First-principles data

MgSc2MnO6 (R-3, #148), Mg-site Na (Na_Mg), substituted fraction x = 1/4 by r²SCAN -> lattice constant a 5.306 Å, lattice constant c 13.18 Å, mean distance from the doped site to its 6 nearest neighbours 2.201 Å, change in volume per atom 1.746 %
V3Mn2Al2 (R-3m, #166) by GGA-PBEsol -> elastic constant C13 102.9 GPa, elastic constant C33 363.2 GPa, elastic constant C44 86.20 GPa, largest spin moment on one atom 0.708 μB, Poisson's ratio (Hill average) 0.276, longitudinal speed of sound in a polycrystal 7.370 km/s
Cu2Si (10-10) surface (P-62m, #189), 4.0 Å thin film by HISS (remark: doubtful: it includes the strain energy of another functional's geometry) -> surface energy 1.20 J/m²
CsCdZn3As3 (Pmm2, #25), Zn-site Hg (Hg_Zn) (site 2 of 3), substituted fraction x = 1/12 by BEEF-vdW -> substitution energy 0.94 eV
Zr6RhSb2 (P31m, #157), Sb-site Pb (Pb_Sb), substituted fraction x = 1/6 by PET-OMat-S (machine-learned potential) -> substitution energy 1.23 eV
Sn2Ag3AuIn2Bi2 (P3m1) by r2SCAN+D3(BJ)-ATM -> density of states within about 0.4 eV of the Fermi level 0.379 states/eV per atom
TlSe-type InGaSe2 (I4/mcm, #140), Ga-site Hg (Hg_Ga), substituted fraction x = 1/8 by WC -> density of states within about 0.4 eV of the Fermi level 0.228 states/eV per atom
Cs2RbK2CuSb2 (R-3m, #166), neutral Rb vacancy (V_Rb), 32-atom supercell, elemental reference states by r²SCAN -> formation energy 0.94 eV